First-principles data

| Crystal | Case | Theory | Remark | Result |
|---|---|---|---|---|
| *MoOI2 → *MoI2 + *O over Mo(110) | - | harmonic transition-state theory on RPBE//rev-vdW-DF2 | a bond is so stretched that an adsorbate may be little more than its pieces; the saddle has no imaginary mode on a rigid slab | log10 of the backward rate constant in s⁻¹ (300 °C, per site at unit coverages) 6.1 |
| the reaction HCl* → Cl* + H* on Si-terminated C54-TiSi2(111) precovered with 7.3 Cl per nm² | 1.36 nm² cell | harmonic transition-state theory on RPBE//rev-vdW-DF2 | the surface itself rearranges; an adsorbed state may be short-lived; the layer has a lower arrangement that the search missed; counts from the reactant's rearranged layer; the top may be too high, as its layer is in a higher form than the reactant's; may include a further rebuilding of the surface | log10 of the backward rate constant in s⁻¹ (300 °C, per site at unit coverages) 5.9 |
| loss of one H atom from adsorbed SiHI3 to the surface, forming SiI3* and H*, on Si-terminated MoSi2(112) in the tetragonal phase | - | harmonic transition-state theory on optB88-vdW//rev-vdW-DF2 | the same calculation in rev-vdW-DF2 missed its lab check on barriers; further bonds break past the saddle | log10 of the backward rate constant in s⁻¹ (300 °C, per site at unit coverages) -0.2; log10 of the reaction probability per collision from the gas (300 °C) 0.0 |
| the reaction HCOOH* → COOH* + H* on Ru(0001) precovered with 11.8 O per nm² | 1.02 nm² cell | harmonic transition-state theory on RPBE//rev-vdW-DF2 | - | log10 of the backward rate constant in s⁻¹ (300 °C, per site at unit coverages) 5.7; log10 of the reaction probability per collision from the gas (300 °C, if the layer doesn't block it) -18.0 |
| the reaction Mo((CH3)3CN)(NH2)* → Mo(NH2)* + (CH3)3CN* on Mo/N-terminated β-Mo2N(001) | - | harmonic transition-state theory on optB88-vdW//rev-vdW-DF2 | the same calculation in rev-vdW-DF2 missed its lab check on barriers | log10 of the backward rate constant in s⁻¹ (300 °C, per site at unit coverages) 8.4 |
| splitting of Al(CH3)3* into Al(CH3)2* and CH3* on the aluminum-terminated (001) face of theta-CuAl2 already bearing 2.2 acetylacetonate groups per square nanometer | 1.83 nm² cell, acac: acetylacetonate | harmonic transition-state theory on r²SCAN+rVV10//rev-vdW-DF2 | the same calculation in rev-vdW-DF2 missed its lab check on clean surfaces' barriers; the surface itself rearranges; the layer rearranges into a higher form than its reference, and a lower one may exist; the layer has a lower arrangement that the search missed; the barrier may be too low, as DFT didn't follow the whole path; getting through the layer probably has a higher barrier | log10 of the backward rate constant in s⁻¹ (300 °C, per site at unit coverages) -1.3 |
| the reaction SiF2CH3* → SiFCH3* + F* on Si-terminated TaSi2(10-12) | - | harmonic transition-state theory on r²SCAN+rVV10//rev-vdW-DF2 | the same calculation in rev-vdW-DF2 missed its lab check on barriers; the saddle has no imaginary mode on a rigid slab; a lower minimum than the products' lies just after the saddle | log10 of the backward rate constant in s⁻¹ (300 °C, per site at unit coverages) 13.1 |
| SiH4* + Cl* → SiH3* + HCl* over Rh(111) at an Cl precoverage of 6.0 per nm² | surface cell area 1.01 nm² | harmonic transition-state theory on r²SCAN+rVV10//rev-vdW-DF2 | the same calculation in rev-vdW-DF2 missed its lab check on clean surfaces' barriers; a bond is so stretched that an adsorbate may be little more than its pieces; an adsorbed state may be short-lived; the slab's lower magnetic state isn't used | log10 of the backward rate constant in s⁻¹ (300 °C, per site at unit coverages) 5.1 |